formula; case; method; Q_Bader of Ti (ground state) [e]
chlorinated rutile TiO2(110), with 2.6 terminal Cl and 2.6 bridging Cl per nm²; "surface Ti atom (bonded to 5 O, and to O of the adsorbate; 2.6 Å below the adsorbate-free surface's top heavy atom) beside intact adsorbed MeOH, at a coverage of 0.87/nm²"; r²SCAN on r²SCAN+rVV10 geometries; 2.34